Calculated properties

formula & case & theory & remark & log₁₀ gas permeability in mol·m/(m²·s·Pa), that cell, dilute limit, 25 °C \\
\hline
amorphous SiO2 of low density & one CO2 molecule, at one cell's bottleneck, in a ring of 12 Si and 12 O atoms, centred 2.91 Å from the nearest atom of the undisturbed glass, closest contact O to O 2.93 Å & transition-state theory on r²SCAN+rVV10 & not checked against measurements; the glass is a bond-switching model; may hold only below about 10^4 Pa; one of the path's saddles is unconfirmed, so the barrier may be too low; the top is approximate, as no saddle converged; uncertain by an order of magnitude or more; a real film may be far more permeable & -9.7 \\